When Cu1 In1 Se4 Sn1 [I-4] is calculated with r2SCAN, the ΔEf is -0.50 eV per atom.

We ran r2SCAN on Hf2 Mg1 [I4/mmm] and found that its ΔEf is 0.01 eV per atom.